{"formula": "surface reaction CH3CH2I* → C2H5* + I* over Ru(0001) at a Me-amd coverage of 3.1 per nm²", "case": "1.59 nm² cell, Me-amd: N,N'-dimethylacetamidinate", "xc": "RPBE//rev-vdW-DF2", "remark": "the reactant is unbound in this method, so this means little", "reaction barrier measured from the adsorbed reactant [eV]": 0.41}
{"formula": "dissociation of adsorbed HCOOH into adsorbed COOH and H on CO-precovered Mo(110) (7.1 CO per nm²)", "case": "in-plane cell area 1.12 nm²", "xc": "optB88-vdW//rev-vdW-DF2", "remark": "the same calculation in rev-vdW-DF2 missed its lab check on clean surfaces' barriers; the barrier may be too high, as the path starts above the reactants' lowest state", "reaction barrier measured from the adsorbed reactant [eV]": 0.42, "reverse activation barrier from the separately adsorbed products [eV]": 0.90, "coverage-induced shift of the transition-state energy from its clean-surface value, both relative to the gas phase [eV]": 0.09}
{"formula": "reaction HCOOH* → HCO* + OH* on Rh(211) precovered with 1.7 hfac per nm²", "case": "1.78 nm² cell, hfac: hexafluoroacetylacetonate", "xc": "r2SCAN+rVV10//rev-vdW-DF2", "remark": "the same calculation in rev-vdW-DF2 missed its lab check on clean surfaces' barriers; the layer has a lower arrangement that the search missed; the search may have missed a lower arrangement of the layer; the slab's lower magnetic state isn't used", "reaction barrier measured from the adsorbed reactant [eV]": 0.79, "reverse activation barrier from the separately adsorbed products [eV]": 1.30}
{"formula": "HCOOH* → CHOH* + O* on EtCp-precovered Ir(111) (1.2 EtCp/nm²)", "case": "in-plane cell area 1.61 nm²", "xc": "rev-vdW-DF2", "remark": "this method missed its lab check on clean surfaces' barriers", "reaction barrier measured from the adsorbed reactant [eV]": 0.74, "reverse activation barrier from the separately adsorbed products [eV]": 0.54}
{"formula": "the reaction Mo((CH3)3CN)2(N(CH3)2)2* → Mo((CH3)3CN)2(CH3NCH2)(N(CH3)2)* + H* on Si-terminated tetragonal MoSi2(112) precovered with 4.8 H per nm²", "case": "1.65 nm² cell", "xc": "r2SCAN+rVV10//rev-vdW-DF2", "remark": "the same calculation in rev-vdW-DF2 missed its lab check on clean surfaces' barriers; the barrier may be far too high, as the path may not begin at the reactant's lowest pose; the surface itself rearranges; the layer rearranges into a higher form than its reference, and a lower one may exist", "reaction barrier measured from the adsorbed reactant [eV]": 1.07, "E_a,app (from the gas-phase reactant) [eV]": -2.18, "coverage-induced shift of the transition-state energy from its clean-surface value, both relative to the gas phase [eV]": -0.19}
{"formula": "reaction Ti(C6H6)2* → Ti(cyclo[CCHCHCHCHCH])(C6H6)* + H* on Si-terminated C54-TiSi2(111) precovered with 8.8 Si per nm²", "case": "in-plane cell area 1.82 nm²", "xc": "RPBE//rev-vdW-DF2", "remark": "the search may have missed a lower arrangement of the layer", "reaction barrier measured from the adsorbed reactant [eV]": 1.29, "E_a,app (from the gas-phase reactant) [eV]": 0.76, "coverage-induced shift of the transition-state energy from its clean-surface value, both relative to the gas phase [eV]": -0.23}
{"formula": "reaction tmeda* → CH3N(CH2)CH2CH2N(CH3)CH3* + H* on Al-terminated NiAl(100)", "case": "tmeda: tetramethylethylenediamine", "xc": "r2SCAN+rVV10//rev-vdW-DF2", "remark": "the same calculation in rev-vdW-DF2 missed its lab check", "reaction barrier measured from the adsorbed reactant [eV]": 1.26, "E_a,app (from the gas-phase reactant) [eV]": -0.62}